DFT results

- Cl2 on anatase TiO2(101) fluorinated to 5.2 nm⁻² terminal F plus 5.2 nm⁻² bridging F, molecularly adsorbed at 0.86 per nm²: r²SCAN+rVV10 deformation energy of the surface 0.01 eV, deformation energy of the adsorbate 0.00 eV, interaction energy of the deformed adsorbate and surface -0.27 eV, nonlocal dispersion term of the adsorption energy -0.17 eV, zero-point energy change on adsorption 0.01 eV, highest harmonic wavenumber of the adsorbate 552 cm-1